1. 4H-SiC (space group P63mc), Nb on Si's site, 4H polytype, charge 0, spin 1/2, on the quasi-cubic site of Si, about C1 symmetry, nucleus: Si with 4 C at 1.86 to 1.91 Å, 3.03 Å from the atom with the most spin: PBEsol on HSE06 geometries (remark: not fully relaxed) net spin on the atom (in its Voronoi cell) 0.019 electrons
2. m-HfO2, nearest-neighbor Nb_Hf–N_O pair, charge -1, spin 1/2, on the O site with 4 Hf at a mean 2.20 Å, about C1 symmetry, nucleus: Nb with 6 O at 2.05 to 2.26 Å and 1 N at 2.12 Å, part of the defect and with the most spin: DD-PBE0 on HSE06 geometries net spin on the atom (in its Voronoi cell) 0.753 electrons